Computed values

Interstitial Ru in monoclinic HfO2 (P21/c) (net spin 0 μB at charge 0 and 1 μB at charge -1, in a metastable form at charge -1) was studied in HISS (remark: one charge is never the lowest (negative U); the host also self-traps holes; such values missed their lab check), where its emission width at 0 K (hole capture at charge -1) equals 0.44 eV.